Zn on the Al site in α-Al2O3 (charge 0, spin 1/2, about C1 symmetry, nucleus: Al with 6 O at 1.85 to 1.96 Å, 1.89 Å from the atom with the most spin) was studied in DD-PBE0 on HSE06 geometries (remark: the sign means little, as η is near 1), where its quadrupole coupling eQVzz/h of ²⁷Al equals -2.28 MHz.